Calculated properties

Crystal, Space group, Case, Functional, Remark, Typical Mn–Mn NN distance [Å], Typical separation of Mn from its nearest Mo neighbour [Å], Typical Mo–Mo NN distance [Å]
Mo, Im-3m, "randomly placed Mn atoms on Mo sites, 12.0 per 100 lattice sites, begun with parallel moments", PBEsol, from only two cells, 2.84, 2.63, 2.65